Computed values

Ir3RhEu2 (R-3m, rhombohedral)
functional: DFT-r2SCAN
net magnetic moment: 2.06 μB/atom

RhMnAs2 (Pmc2_1, orthorhombic)
functional: DFT-r2SCAN
net magnetic moment: 0.00 μB/atom

NiCu2PS4 (I-4, tetragonal)
functional: DFT-r2SCAN
net magnetic moment: 0.00 μB/atom

PtCoMg4La2 (Amm2, orthorhombic)
functional: DFT-r2SCAN
net magnetic moment: 0.16 μB/atom

Bi2AuPu (P4/nmm, tetragonal)
functional: r2SCAN+rVV10
net magnetic moment: 0.00 μB/atom

NiBiRbCl6 (P312, trigonal)
functional: r2SCAN+U+rVV10
net magnetic moment: 0.22 μB/atom

RuAgF7 (P2_1/c, monoclinic)
functional: DFT-r2SCAN
net magnetic moment: 0.00 μB/atom

MnZrAs (I4/mmm, tetragonal)
functional: DFT-r2SCAN
net magnetic moment: 0.00 μB/atom

OsOF5 (osmium oxypentafluoride) (Pna2_1, orthorhombic)
functional: r2SCAN+rVV10
net magnetic moment: 0.14 μB/atom

V5Ti3MgO16 (P1, triclinic)
functional: r2SCAN+U
net magnetic moment: 0.20 μB/atom

WMnFe (Imma)
functional: DFT-r2SCAN
net magnetic moment: 0.00 μB/atom

K4UPu3O12 (Immm)
functional: DFT-r2SCAN
net magnetic moment: 0.50 μB/atom

U2Rh2Sn (P4/mbm)
functional: DFT-r2SCAN
net magnetic moment: 0.00 μB/atom

Li2VBr4 (Cmmm)
functional: r2SCAN+U
net magnetic moment: 0.00 μB/atom

MnTl2SiSe4 (I-42m, tetragonal)
functional: r2SCAN+rVV10
net magnetic moment: 0.00 μB/atom

Fe2SrOS2 (Pmmn, orthorhombic)
functional: DFT-r2SCAN
net magnetic moment: 0.00 μB/atom

Pu3Rb2Se6 (C2/m, monoclinic)
functional: r2SCAN+rVV10
net magnetic moment: 1.27 μB/atom

Sc3Fe7B2 (R-3m)
functional: DFT-r2SCAN
net magnetic moment: 1.05 μB/atom

Np3Ba4LiO12 (R-3, rhombohedral)
functional: r2SCAN+U
net magnetic moment: 0.30 μB/atom

SnGaZr6 (Pm-3, cubic)
functional: DFT-r2SCAN
net magnetic moment: 0.18 μB/atom

V2CrPt9 (P4/mmm)
functional: DFT-r2SCAN
net magnetic moment: 0.46 μB/atom

Ti6MoBi2 (P-62m)
functional: DFT-r2SCAN
net magnetic moment: 0.00 μB/atom

AuSb2O6 (P42/mnm)
functional: DFT-r2SCAN
net magnetic moment: 0.00 μB/atom

MnBO3 (C2/c, monoclinic)
functional: r2SCAN+U
net magnetic moment: 0.80 μB/atom

YScSbTe (R3m)
functional: r2SCAN+rVV10
net magnetic moment: 0.14 μB/atom

RuCr3V4 (Pmmm, orthorhombic)
functional: DFT-r2SCAN
net magnetic moment: 0.15 μB/atom

Ti2HfAs (Cmcm, orthorhombic)
functional: DFT-r2SCAN
net magnetic moment: 0.00 μB/atom

CrHCl4 (C2/c, monoclinic)
functional: r2SCAN+U+rVV10
net magnetic moment: 0.00 μB/atom

Nb6W5Mn (Immm)
functional: DFT-r2SCAN
net magnetic moment: 0.00 μB/atom

RbPdU2S4 (Cmcm)
functional: DFT-r2SCAN
net magnetic moment: 0.62 μB/atom

Ti5Mn4Pt (P4/mmm)
functional: DFT-r2SCAN
net magnetic moment: 0.00 μB/atom

OsKBr6 (R-3m, rhombohedral)
functional: r2SCAN+rVV10
net magnetic moment: 0.00 μB/atom